First-principles data

## F/NH-terminated a-Si3N4 (4.3 F/nm², 4.3 NH/nm²), etch step (*N)3SiF + CHF3(g) → (*N)2SiF2 + *N(CHF2) (CHF3 breaking the Si-N back bond), at the Si atom initially bonded to one F (1.58 Å) and three N (1.73, 1.77, 1.80 Å), 1.73 Å bond cleaved, 1.16 nm² surface cell
r2SCAN+rVV10 results
remark: its edge-sharing tetrahedra may be unusually reactive; one patch of a glass that a learned potential made; one site of one small amorphous model; the surface is metastable, as it has a lower form
outward dipole moment of the cell with the products adsorbed, relative to the unreacted surface: -0.23 e Å

## Si(111), with one H on each top Si atom, etch step (*Si)GeH2(OH) → *Si(OH) + GeH2(g) (GeH2 leaving), 1.15 nm² cell
r2SCAN+rVV10 results
change in outward dipole moment per cell after the reaction step and removal of any gaseous product, relative to the surface before the step: 0.21 e Å

## Si0.5Ge0.5(100)-(2×1), with one F on each dimer atom, etch step (*Si)2SiF2 + HF(g) → (*Si)SiF3 + *SiH (HF breaking the Si-Si back bond; once the site has reacted with 1 F2), at the Si that starts bonded to F at 1.59, F at 1.59, Si at 2.33 and Si at 2.34 Å, whose 2.34 Å bond breaks, 1.22 nm² cell
r2SCAN+rVV10 results
remark: one random arrangement of the alloy
Δμ⊥ per cell (initial surface → TS, outward positive): 0.04 e Å
Hirshfeld atomic charge q(F) of the reacting atom at the TS: -0.04 e
Hirshfeld atomic charge q(H) of the reacting atom at the TS: 0.08 e
outward dipole moment of the cell with the products adsorbed, relative to the unreacted surface: 0.00 e Å

## α-cristobalite SiO2(101) surface with 4.9 single silanols/nm², etch step (*O)Si(CH3)3 + HF(g) + NH3(g) → *OH + NH3(g) + SiF(CH3)3(g) (HF breaking the last Si-O back bond, with NH3 as the proton's relay), simulation cell of 1.63 nm²
r2SCAN+rVV10 results
remark: other bonds change too; the saddle covers only a later part of the step
Δμ⊥ per cell (initial surface → TS, outward positive): -0.04 e Å

## Ge(100)-(2×1), with one Cl on each dimer atom, etch step (*Ge)2(*GeCl)GeCl + MeOH(g) → (*Ge)2(*GeCl)Ge(OCH3) + HCl(g) (MeOH replacing Cl), 1.28 nm² cell
r2SCAN+rVV10 results
change in outward dipole moment per cell after the reaction step and removal of any gaseous product, relative to the surface before the step: 0.17 e Å

## (10-10) surface of GaN with one NH2 bonded to each outermost gallium atom and one H to each outermost nitrogen atom, etch step *Ga + *NH2 + HF(g) → *Ga-F + NH3(g) (HF turning NH2 into NH3), simulation cell of 0.99 nm²
r2SCAN+rVV10 results
change in outward dipole moment per cell after the reaction step and removal of any gaseous product, relative to the surface before the step: -0.16 e Å

## amorphous Si2N2O with 1.7 NH2, 3.4 OH and 3.4 NH per nm², etch step (*NH)2(*O)SiF + HCl(g) → (*NH)(*O)SiClF + *NH2 (HCl breaking the Si-N back bond), at the Si that starts bonded to F at 1.59, O at 1.64, N at 1.69 and N at 1.71 Å, whose 1.71 Å bond breaks, 1.18 nm² cell
r2SCAN+rVV10 results
remark: its edge-sharing tetrahedra may be unusually reactive; one patch of a glass that a learned potential made; one site of one small amorphous model; the surface is metastable, as it has a lower form
outward dipole moment of the cell with the products adsorbed, relative to the unreacted surface: -0.01 e Å

## bare (0001) surface of α-Al2O3, etch step PF3(g) → F (on 1 Al) + PF2 (on 1 Al and 1 O) (PF3 breaking its P-F bond), simulation cell of 1.37 nm²
r2SCAN+rVV10 results
outward dipole moment of the cell with the products adsorbed, relative to the unreacted surface: -0.27 e Å